{"compound": "bare a-InGaZnO4 surface", "system": "surface Zn atom (bonded to 3 O, and to Cl of the adsorbate; 1.6 Å below the adsorbate-free surface's top heavy atom) beside intact adsorbed TiCl4, adsorption density 0.86 nm⁻²", "method": "r2SCAN ΔSCF on r2SCAN+rVV10 geometries", "remark": "its lab check passed, but had no case like this; one small patch, and a learned potential made the glass; its calibration, in a metal, may not carry over", "Zn 2p3/2 binding energy (referenced to the vacuum level of the adsorbate-free surface, calibrated to one measured line) [eV]": 1027.67}
{"compound": "bare wurtzite ZnO(10-10)", "system": "surface Zn atom (bonded to 2 O, and to N of the adsorbate; 0.2 Å above the adsorbate-free surface's top heavy atom) beside the adsorbed product of the step Hf(NMe2)4 → Hf(NMe2)3* + NMe2*, coverage 0.75 per nm²", "method": "PBEsol ΔSCF on r2SCAN+rVV10 geometries", "remark": "its lab check passed, but had no case like this; its calibration, in a metal, may not carry over; the product may have lower forms", "Zn 2p3/2 binding energy (referenced to the vacuum level of the adsorbate-free surface, calibrated to one measured line) [eV]": 1026.38}